Formula & Space group & System & Method & n at 800 nm (for ħω < direct Eg) & Optical birefringence at λ = 800 nm (provided ħω is below the direct bandgap) \\
\hline
NaAlO2 & Fd-3m & gap: own, wavelength: 800, thickness: 500 & r2SCAN with independent particles and r2SCAN's gap, at 800 nm & 1.60 & 0.000 \\